DFT results

CsCuTiSeS2 [C222_1] was studied in Slack's formula on r2SCAN+rVV10's elastic constants, where its lattice thermal conductivity at 300 K by Slack's formula equals 1.2 W/(m K). Sr23CePoTe7O48 [P-1] was studied in Slack's formula on r2SCAN's elastic constants, where its lattice thermal conductivity at 300 K by Slack's formula equals 1.6 W/(m K). Within Slack's formula on rev-vdW-DF2's elastic constants, AsF5 [P6_3/mmc] is found to have a lattice thermal conductivity at 300 K by Slack's formula of 0.2 W/(m K). Ag16In16PSe15S15At [P1] was studied in Slack's formula on r2SCAN's elastic constants, where its lattice thermal conductivity at 300 K by Slack's formula equals 0.2 W/(m K).